{"formula": "W substituting for Al at the Σ5 (210)[001] symmetric tilt grain boundary in CsCl-type RuAl", "case": "0.84 solute atoms per nm²", "xc": "r2SCAN + Landauer transport", "remark": "this method missed its lab check on pure metals' clean boundaries; the solute hardly binds there; the solute's site lies off the boundary plane; may not be converged", "increase in resistance-area product over the clean boundary [fΩ m²]": 0.16, "areal resistance [fΩ m²]": 1.97, "average electron reflection coefficient [%]": 72.4, "Landauer–Büttiker conductance per unit area [×10¹⁵ S/m²]": 0.3683}